Simulation summary

- I$_2$Pb$_3$Se$_3$Sn (space group No. 160): DFT-HSE06 theoretical least direct gap 1.08 eV
- Bi$_6$O$_4$S$_5$ (space group No. 139): DFT-HSE06 theoretical least direct gap 1.26 eV
- F$_8$NSb (space group No. 1): DFT-HSE06 theoretical least direct gap 4.89 eV
- O$_8$Pa$_2$PbZr (space group No. 82): DFT-HSE06 theoretical least direct gap 2.75 eV